Computed values

According to PBE, Pt2Ni6GeSi7 (space group Pm, #6) (-1% isotropic strain within the (001) plane) has a maximum distance from Ge to its first-shell neighbors of 2.818 Å and a perpendicular strain ε_⊥ along the (001) normal of 1.044 %.

At the PBEsol level, Sn4GeSi7 (space group Pm) (-3% biaxial strain in the (001) plane) shows a maximum distance from Ge to its first-shell neighbors of 2.596 Å and a perpendicular strain ε_⊥ along the (001) normal of 1.471 %.

According to rVV10, Ge2TeSe (space group Pmc21, #26) (-1.2% isotropic strain within the (001) plane) has a maximum distance from Ge to its first-shell neighbors of 2.866 Å and a perpendicular strain ε_⊥ along the (001) normal of 1.062 %.

According to r2SCAN, GeSc2SeTe3 (space group Imm2) (+0.8% uniaxial strain along [010]) (remark: doubtful) has a maximum distance from Ge to its first-shell neighbors of 3.138 Å.

At the rev-vdW-DF2 level, MgGeO2 (space group Cmc21) shows a maximum distance from Ge to its first-shell neighbors of 2.196 Å.

At the PBEsol level, Pt4GeSi3 (space group Pmn21) (+3.6% biaxial strain in the (010) plane) shows a maximum distance from Ge to its first-shell neighbors of 2.994 Å and a perpendicular strain ε_⊥ along the (010) normal of -3.479 %.

According to PBEsol, Te2GeO6 (space group P21/c, #14) (uniaxial strain ∥ [001]: +1%) has a maximum distance from Ge to its first-shell neighbors of 1.905 Å and a ⟨ε_⊥⟩ of -0.330 %.

According to r2SCAN, PtNiGe2 (space group Pmn21, #31) has a maximum distance from Ge to its first-shell neighbors of 2.600 Å.

According to PBE, GeSi2O6 (space group C2, #5) (uniaxial strain ∥ [001]: +2%) has a maximum distance from Ge to its first-shell neighbors of 1.758 Å and a ⟨ε_⊥⟩ of -0.398 %.

According to PBEsol, Ni2GeSi (space group Pmn21) (-1% biaxial strain in the (001) plane) has a maximum distance from Ge to its first-shell neighbors of 2.718 Å and a perpendicular strain ε_⊥ along the (001) normal of 1.129 %.

According to PBEsol, Ni3GeSi2 (space group P21/m, #11) (+2% isotropic strain within the (001) plane) has a maximum distance from Ge to its first-shell neighbors of 2.751 Å and a perpendicular strain ε_⊥ along the (001) normal of -2.275 %.

At the r2SCAN level, ScInSiGeO7 (space group P1, #1) shows a maximum distance from Ge to its first-shell neighbors of 1.754 Å.

At the PBEsol level, SnGe (space group Imm2, #44) (+2.4% isotropic strain within the (100) plane) shows a maximum distance from Ge to its first-shell neighbors of 2.687 Å and a perpendicular strain ε_⊥ along the (100) normal of -1.937 %.

According to PBE, Ta10Ge3Si3 (space group Fmm2, #42) has a maximum distance from Ge to its first-shell neighbors of 2.719 Å.

At the PBE level, CoPt3Ge4 (space group Pm, #6) (+2.25% isotropic strain within the (001) plane) shows a maximum distance from Ge to its first-shell neighbors of 2.966 Å and a perpendicular strain ε_⊥ along the (001) normal of -2.297 %.

According to rev-vdW-DF2, Ge2SSe (space group Pmn21, #31) (+3% isotropic strain within the (010) plane) has a maximum distance from Ge to its first-shell neighbors of 2.612 Å and a perpendicular strain ε_⊥ along the (010) normal of -1.403 %.

According to r2SCAN, LuGe2 (space group Cmmm) has a maximum distance from Ge to its first-shell neighbors of 2.965 Å.

At the rev-vdW-DF2 level, Ge4STe3 (space group Pm, #6) (+2.25% isotropic strain within the (001) plane) shows a maximum distance from Ge to its first-shell neighbors of 3.318 Å and a perpendicular strain ε_⊥ along the (001) normal of -0.143 %.

According to PBEsol, GeSi3O8 (space group Pmmm, #47) (10 GPa) has a maximum distance from Ge to its first-shell neighbors of 1.860 Å and a relative volume change of -3.317 %.

According to PBEsol, SnGeSi4 (space group P-1) (-0.5% uniaxial strain along [010]) has a maximum distance from Ge to its first-shell neighbors of 2.634 Å and a ⟨ε_⊥⟩ of 0.114 %.

At the LDA level, Sn2HfGeSi2N8 (space group Pm, #6) (+0.8% isotropic strain within the (001) plane) shows a maximum distance from Ge to its first-shell neighbors of 1.908 Å and a perpendicular strain ε_⊥ along the (001) normal of -0.627 %.

At the PBE level, HfSi5C4Ge2 (space group Pmm2, #25) (-0.8% isotropic strain within the (100) plane) shows a maximum distance from Ge to its first-shell neighbors of 2.394 Å and a perpendicular strain ε_⊥ along the (100) normal of 0.492 %.

At the PBEsol level, Ca2Pd2Ge (space group Fdd2, #43) shows a maximum distance from Ge to its first-shell neighbors of 2.511 Å.

According to PBEsol, Pt4SiGe3 (space group Pm) (-0.5% biaxial strain in the (100) plane) has a maximum distance from Ge to its first-shell neighbors of 2.986 Å and a perpendicular strain ε_⊥ along the (100) normal of 0.579 %.